Calculated properties

According to r²SCAN, with independent particles, HfPt15In2Sn2 in P4/mmm, No. 123 has a film's extinction coefficient k at 193 nm of 1.92, a film's refractive index n at 193 nm of 1.83 and a thickness for an optical density of 3 at 193 nm of 56 nm.

At the r²SCAN, at 300 K with vibrations level, Si3PON5 in P1 shows a volume at 300 K with vibrations by r2SCAN of 11.61 Å³ per atom.